Computed values

| Crystal | Space group | System | Method | Remark | Total magnetic moment per atom [Bohr magnetons per atom] |
|---|---|---|---|---|---|
| monoclinic VTeI | P2₁/m, No. 11 | sheet, 2-layer | HSEsol | - | 0.7 |
| (010) monoclinic Cs₄IrO₄ surface | C2/m, No. 12 | 10.0 Å thick film | DFT (r2SCAN) | - | 0.3 |
| TaMnGe | P-62m | - | HSE12s | doubtful: the result may owe much to the strain of another method's geometry | 1.1 |
| (100) anti-ThCr2Si2-type Gd₂BiO₂ surface | - | 5.8 Å thick film | DFT (PBEsol) | - | 2.8 |
| CoPtCu2 | I-4m2 | (100) surface, 7.4 Å film | SCAN+rVV10 | - | 0.6 |
| BaNiF4 | Cmc21 | (010) surface, 14.4 Å film | hybrid DFT (HSE06) | - | 0.3 |
| (111) cubic PuGe₃ surface | Pm-3m, No. 221 | 4.8 Å thick film | DFT (PBEsol) | not the ground state | 1.4 |
| (10-10) trigonal Cs₂ScCoBr₆ surface | P-3m1, No. 164 | 13.1 Å thick film | DFT (PBEsol) | - | 0.2 |